DFT results

Compound & Symmetry & System & Theory & Remark & ω$_{max}$(Γ) [cm⁻¹] \\
\hline
C11b Cr2Al & I4/mmm & +1.6% biaxial strain in the (110) plane, other dimensions held & MACE-MPA-0 (machine-learned potential) & without LO-TO splitting & 312 \\
Ca4Pt2FeNiN2 & I4/mmm & -1.6% biaxial strain in the (001) plane & r2SCAN & without LO-TO splitting & 798 \\
ordered HfGe$_{0.25}$Sn$_{0.75}$ & P$\bar{4}$3m, no. 215 & - & PBEsol & without LO-TO splitting & 207 \\
ZnLuNO & P4/mmm, no. 123 & - & PET-OMat-S (machine-learned potential) & without LO-TO splitting & 565 \\
RhAgF$_{4}$ & Cmmm, no. 65 & - & rVV10 & without LO-TO splitting & 491 \\
TeCl$_{3}$ & Cm, no. 8 & at 4 gigapascals & r2SCAN+D3(BJ) & without LO-TO splitting & 331 \\
TaB$_{2}$ & P6$_{3}$/mmc, no. 194 & - & HSE06 & without LO-TO splitting & 907 \\
PbCdSn2Se4 & P2/m & -0.8% biaxial strain in the (001) plane & PET-OMAD-S (machine-learned potential) & without LO-TO splitting & 146 \\
Mo$_{2}$WTaS$_{8}$ & P3m1, no. 156 & - & r2SCAN+D3(BJ) & without LO-TO splitting & 465 \\
MgCu$_{2}$GeTe$_{4}$ & I$\bar{4}$, no. 82 & - & PET-MAD-S 1.6 (machine-learned potential) & without LO-TO splitting & 266 \\
VSr$_{3}$PO$_{8}$ & R3m, no. 160 & at 10 gigapascals & HSE06 & without LO-TO splitting & 1087 \\
TiAg$_{2}$Rb$_{2}$Se$_{4}$ & C222, no. 21 & - & MACE-MPA-0 (machine-learned potential) & without LO-TO splitting & 288 \\